When C13H13NO4 [C2] is calculated with r2SCAN+rVV10, the electric field gradient Vzz at N is -3.18 ×10²¹ V/m², the η of the EFG at N is 0.12, the abs(CQ) for N is 1.57 MHz and the highest N NQR frequency is 1.23 MHz.
We ran r2SCAN on NiPd4AlP [P4/mmm] and found that its electric field gradient Vzz at Ni is -2.74 ×10²¹ V/m², its η of the EFG at Ni is 0.00, its abs(CQ) for Ni is 10.7 MHz, its highest Ni NQR frequency is 5.37 MHz, its electric field gradient Vzz at Al is -0.68 ×10²¹ V/m² and its η of the EFG at Al is 0.00.
We ran r2SCAN+rVV10 on La6BiSb2Se3 [C2/m] and found that its electric field gradient Vzz at Bi is 3.25 ×10²¹ V/m², its η of the EFG at Bi is 0.19, its abs(CQ) for Bi is 33.2 MHz, its highest Bi NQR frequency is 5.51 MHz, its electric field gradient Vzz at Sb is 1.77 ×10²¹ V/m² and its η of the EFG at Sb is 0.11.
When CrMnSi2 [P2_1] is calculated with r2SCAN, the electric field gradient Vzz at Cr is 2.41 ×10²¹ V/m², the η of the EFG at Cr is 0.23, the abs(CQ) for Cr is 8.74 MHz, the highest Cr NQR frequency is 4.41 MHz, the electric field gradient Vzz at Mn is 2.40 ×10²¹ V/m² and the η of the EFG at Mn is 0.37.
We ran r2SCAN+U on Ca2TiVO6 [C2/m] and found that its electric field gradient Vzz at Ca is -1.88 ×10²¹ V/m², its η of the EFG at Ca is 0.21, its abs(CQ) for Ca is 1.86 MHz, its highest Ca NQR frequency is 0.396 MHz, its electric field gradient Vzz at Ti is 2.89 ×10²¹ V/m² and its η of the EFG at Ti is 0.34.
We ran r2SCAN on Rh3PdGe4 [Pm] and found that its electric field gradient Vzz at Pd is 6.09 ×10²¹ V/m², its η of the EFG at Pd is 0.25, its abs(CQ) for Pd is 97.2 MHz and its highest Pd NQR frequency is 28.8 MHz.
When Ti6BTe2 [P-62m] is calculated with r2SCAN, the electric field gradient Vzz at B is -0.75 ×10²¹ V/m², the η of the EFG at B is 0.00, the abs(CQ) for B is 0.738 MHz, the highest B NQR frequency is 0.369 MHz, the electric field gradient Vzz at Te is -5.56 ×10²¹ V/m² and the η of the EFG at Te is 0.00.
When NH4FeMo2O8 [Pnma] is calculated with r2SCAN+U, the electric field gradient Vzz at N is 0.34 ×10²¹ V/m², the η of the EFG at N is 0.90, the abs(CQ) for N is 0.169 MHz, the highest N NQR frequency is 0.165 MHz, the electric field gradient Vzz at Fe is -1.22 ×10²¹ V/m² and the η of the EFG at Fe is 0.79.
When AlOF [P21/c] is calculated with r2SCAN, the electric field gradient Vzz at Al is -2.21 ×10²¹ V/m², the η of the EFG at Al is 0.29, the abs(CQ) for Al is 7.84 MHz, the highest Al NQR frequency is 2.32 MHz, the electric field gradient Vzz at O is -4.64 ×10²¹ V/m² and the η of the EFG at O is 0.39.
When Cu7ZnAl4 [P-1] is calculated with r2SCAN, the electric field gradient Vzz at Zn is -1.85 ×10²¹ V/m², the η of the EFG at Zn is 0.36, the abs(CQ) for Zn is 5.47 MHz and the highest Zn NQR frequency is 1.60 MHz.
We ran r2SCAN on Ni4Al3Ge [R3] and found that its electric field gradient Vzz at Al is -1.88 ×10²¹ V/m², its η of the EFG at Al is 0.23, its abs(CQ) for Al is 6.65 MHz, its highest Al NQR frequency is 1.97 MHz, its electric field gradient Vzz at Ge is -7.14 ×10²¹ V/m² and its η of the EFG at Ge is 0.00.
We ran r2SCAN on K2MgHgF6 [Fm-3m] and found that its electric field gradient Vzz at K is 0.00 ×10²¹ V/m², its electric field gradient Vzz at Mg is 0.00 ×10²¹ V/m², its electric field gradient Vzz at Hg is 0.00 ×10²¹ V/m², its electric field gradient Vzz at F is 7.30 ×10²¹ V/m² and its η of the EFG at F is 0.00.
We ran r2SCAN on LiCaPaF8 [I-4] and found that its electric field gradient Vzz at Li is 0.107 ×10²¹ V/m², its η of the EFG at Li is 0.00, its abs(CQ) for Li is 0.104 MHz, its highest Li NQR frequency is 0.052 MHz, its electric field gradient Vzz at Ca is -0.66 ×10²¹ V/m² and its η of the EFG at Ca is 0.00.
When Sc6RhAl2 [P-62m] is calculated with r2SCAN, the electric field gradient Vzz at Rh is 13.9 ×10²¹ V/m², the η of the EFG at Rh is 0.00, the electric field gradient Vzz at Al is 3.37 ×10²¹ V/m², the η of the EFG at Al is 0.00, the abs(CQ) for Al is 11.9 MHz and the highest Al NQR frequency is 3.58 MHz.
We ran r2SCAN on CuAgIn [Pnma] and found that its electric field gradient Vzz at In is 5.26 ×10²¹ V/m², its η of the EFG at In is 0.59, its abs(CQ) for In is 98.3 MHz and its highest In NQR frequency is 15.9 MHz.
We ran r2SCAN+rVV10 on Hg3H2As2O8 [C2/c] and found that its electric field gradient Vzz at H is 1.94 ×10²¹ V/m², its η of the EFG at H is 0.19, its abs(CQ) for H is 0.134 MHz, its highest H NQR frequency is 0.107 MHz, its electric field gradient Vzz at As is 5.45 ×10²¹ V/m² and its η of the EFG at As is 0.81.
We ran r2SCAN on MnCrN2 [I-42d] and found that its electric field gradient Vzz at Mn is 1.40 ×10²¹ V/m², its η of the EFG at Mn is 0.00, its abs(CQ) for Mn is 11.2 MHz, its highest Mn NQR frequency is 3.36 MHz, its electric field gradient Vzz at Cr is -1.51 ×10²¹ V/m² and its η of the EFG at Cr is 0.00.
We ran r2SCAN+rVV10 on AlSCl [C2/m] and found that its electric field gradient Vzz at Al is -1.76 ×10²¹ V/m², its η of the EFG at Al is 0.83, its abs(CQ) for Al is 6.25 MHz, its highest Al NQR frequency is 1.70 MHz, its electric field gradient Vzz at S is -3.46 ×10²¹ V/m² and its η of the EFG at S is 0.91.
We ran r2SCAN on Pd2AuGa [Fmmm] and found that its electric field gradient Vzz at Ga is 2.00 ×10²¹ V/m², its η of the EFG at Ga is 0.55, its abs(CQ) for Ga is 8.29 MHz and its highest Ga NQR frequency is 4.35 MHz.
When MgPd3Al9 [C2/m] is calculated with r2SCAN, the electric field gradient Vzz at Mg is 0.29 ×10²¹ V/m², the η of the EFG at Mg is 0.27, the abs(CQ) for Mg is 1.41 MHz and the highest Mg NQR frequency is 0.418 MHz.
We ran r2SCAN on Li8PuS6 [R-3] and found that its electric field gradient Vzz at S is 1.35 ×10²¹ V/m², its η of the EFG at S is 0.84, its abs(CQ) for S is 2.26 MHz and its highest S NQR frequency is 1.26 MHz.
We ran r2SCAN on Au2Al [Pnma] and found that its electric field gradient Vzz at Al is -1.28 ×10²¹ V/m², its η of the EFG at Al is 0.28, its abs(CQ) for Al is 4.55 MHz and its highest Al NQR frequency is 1.34 MHz.
When Rb2Hg2TeO6 [C2/m] is calculated with r2SCAN, the electric field gradient Vzz at Rb is -9.39 ×10²¹ V/m², the η of the EFG at Rb is 0.39, the abs(CQ) for Rb is 30.3 MHz, the highest Rb NQR frequency is 15.5 MHz, the electric field gradient Vzz at Te is 7.06 ×10²¹ V/m² and the η of the EFG at Te is 0.39.
When MoOF2 [Immm] is calculated with r2SCAN+U+rVV10, the electric field gradient Vzz at Mo is -26.2 ×10²¹ V/m², the η of the EFG at Mo is 0.33, the abs(CQ) for Mo is 13.9 MHz, the highest Mo NQR frequency is 4.09 MHz, the electric field gradient Vzz at O is -0.84 ×10²¹ V/m² and the η of the EFG at O is 0.27.
When Fe2MoSi [P4/mmm] is calculated with r2SCAN, the electric field gradient Vzz at Fe is -4.11 ×10²¹ V/m², the η of the EFG at Fe is 0.00, the electric field gradient Vzz at Mo is 6.57 ×10²¹ V/m², the η of the EFG at Mo is 0.00, the abs(CQ) for Mo is 3.49 MHz and the highest Mo NQR frequency is 1.05 MHz.
We ran r2SCAN on SrAg4Si2 [Cmmm] and found that its electric field gradient Vzz at Sr is 0.85 ×10²¹ V/m², its η of the EFG at Sr is 0.57, its abs(CQ) for Sr is 6.26 MHz, its highest Sr NQR frequency is 1.01 MHz, its electric field gradient Vzz at Si is 2.04 ×10²¹ V/m² and its η of the EFG at Si is 0.07.
We ran r2SCAN on CaLa11 [P6/mmm] and found that its electric field gradient Vzz at Ca is 0.24 ×10²¹ V/m², its η of the EFG at Ca is 0.00, its abs(CQ) for Ca is 0.235 MHz and its highest Ca NQR frequency is 0.050 MHz.
When Cs3Tl2Te4 [C2/c] is calculated with r2SCAN+rVV10, the electric field gradient Vzz at Tl is -7.95 ×10²¹ V/m² and the η of the EFG at Tl is 0.81.
When Na3Mn2PuSe6 [C2/m] is calculated with r2SCAN, the electric field gradient Vzz at Mn is 0.23 ×10²¹ V/m², the η of the EFG at Mn is 0.16, the abs(CQ) for Mn is 1.80 MHz and the highest Mn NQR frequency is 0.537 MHz.
We ran r2SCAN+rVV10 on Rb4Sc3UTe8 [R-3m] and found that its electric field gradient Vzz at Sc is -0.47 ×10²¹ V/m², its η of the EFG at Sc is 0.20, its abs(CQ) for Sc is 2.50 MHz and its highest Sc NQR frequency is 0.533 MHz.
We ran r2SCAN+U on La3CrTi3O12 [P1] and found that its electric field gradient Vzz at Cr is -0.141 ×10²¹ V/m², its η of the EFG at Cr is 0.74, its abs(CQ) for Cr is 0.512 MHz and its highest Cr NQR frequency is 0.279 MHz.
We ran r2SCAN on BaMg2IrGa [P4/mmm] and found that its electric field gradient Vzz at Ba is -0.65 ×10²¹ V/m², its η of the EFG at Ba is 0.00, its abs(CQ) for Ba is 3.69 MHz, its highest Ba NQR frequency is 1.84 MHz, its electric field gradient Vzz at Mg is -4.91 ×10²¹ V/m² and its η of the EFG at Mg is 0.27.